{"formula": "Au2AgZn4", "sg": "R-3m", "case": "at the lattice parameters of Au2CuZn4", "xc": "PBEsol", "density of states N(E) averaged over approximately E_F ± 0.2 eV [states/eV per atom]": 0.249}
{"formula": "RhNiCu", "sg": "P3m1", "xc": "PBEsol", "density of states N(E) averaged over approximately E_F ± 0.2 eV [states/eV per atom]": 1.175, "mean Fermi velocity ⟨v_F⟩ [10⁵ m/s]": 3.009, "spin polarization near the Fermi level [%]": -28.86, "VRH shear modulus G [GPa]": 100.3, "VRH Young's modulus [GPa]": 261.2, "C11 [GPa]": 392.1}